Simulation summary

At the DFT-r2SCAN level, Pb3Si7 in R3m shows a density of 5.315 g/cm³, a mean distance to the nearest neighbour of 2.476 Å, a lattice constant a of 4.156 Å, a lattice constant c of 51.27 Å and a mean distance from the Pb site to its 4 nearest neighbours of 2.621 Å.
According to PBE+D3(BJ), CaPTe3 in R-3 has a density of 4.773 g/cm³, a mean distance to the nearest neighbour of 2.562 Å, a lattice constant a of 7.248 Å, a lattice constant c of 20.83 Å and a mean distance from the P site to its 3 nearest neighbours of 2.397 Å.
According to DFT-PBEsol, TaWN2 in P-6 has a density of 14.83 g/cm³, a mean distance to the nearest neighbour of 2.062 Å, a lattice constant a of 5.138 Å, a lattice constant c of 5.770 Å and a mean distance from the W site to its 6 nearest neighbours of 2.135 Å.
At the DFT-PBE level, KLaSn2O6 in P4/mmm shows a density of 6.132 g/cm³, a mean distance to the nearest neighbour of 2.209 Å, a lattice constant a of 4.095 Å and a mean distance from the Sn site to its 6 nearest neighbours of 2.069 Å.
According to DFT-PBEsol, NaLi5Bi2 in P3m1 has a density of 4.406 g/cm³, a mean distance to the nearest neighbour of 2.826 Å, a lattice constant a of 4.835 Å, a lattice constant c of 8.857 Å and a mean distance from the Bi site to its 11 nearest neighbours of 3.020 Å.
At the DFT-PBEsol level, zinc-blende iron mononitride in F-43m (+0.8% uniaxial strain along [110]) shows a density of 6.362 g/cm³, a mean distance to the nearest neighbour of 1.807 Å, a shortest distance from Fe to its first shell of neighbours of 1.807 Å, a longest distance from Fe to its first shell of neighbours of 1.811 Å and a mean transverse strain of -0.291 %.
According to DFT-PBE, BiGa2AlP4 in Pm has a density of 4.460 g/cm³, a mean distance to the nearest neighbour of 2.418 Å, a lattice constant a of 6.820 Å, a lattice constant b of 3.925 Å, a lattice constant c of 6.974 Å and a β of the conventional cell of 95.27 °.
According to DFT-PBEsol, Pd6Si2Ge in P-62c has a density of 10.01 g/cm³, a mean distance to the nearest neighbour of 2.471 Å, a lattice constant a of 6.532 Å and a lattice constant c of 6.891 Å.
At the PBE+D3(BJ) level, ScAgCl4 in P2/m shows a density of 3.306 g/cm³, a mean distance to the nearest neighbour of 2.524 Å, a lattice constant a of 5.793 Å, a lattice constant b of 3.729 Å, a lattice constant c of 6.855 Å and a β of the conventional cell of 92.27 °.
According to DFT-PBEsol, Sr2RuSnO6 in Fm-3m has a density of 6.397 g/cm³, a mean distance to the nearest neighbour of 2.147 Å, a lattice constant a of 7.989 Å and a mean distance from the Ru site to its 6 nearest neighbours of 1.970 Å.
At the rev-vdW-DF2 level, ZnGe2O3 in P4/nmm shows a density of 4.829 g/cm³, a mean distance to the nearest neighbour of 2.065 Å, a lattice constant a of 3.761 Å, a lattice constant c of 12.57 Å and a mean distance from the Ge site to its 4 nearest neighbours of 2.114 Å.
At the DFT-PBEsol level, mercury(II) telluride-II shows a density of 10.03 g/cm³, a mean distance to the nearest neighbour of 2.968 Å, a lattice constant a of 4.253 Å, a lattice constant c of 10.41 Å and a mean distance from the Te site to its 6 nearest neighbours of 3.007 Å. Experimentally, HgTe (zincblende, F-43m) has a density of 8.21 g/cm³.